Simulation summary

Formula & Symmetry & Functional & Calculated bandgap energy [eV] \\
\hline
Cd1 Hg1 Se1 Te3 Zn2 & #8 & hybrid DFT (HSE06) & 1.2 \\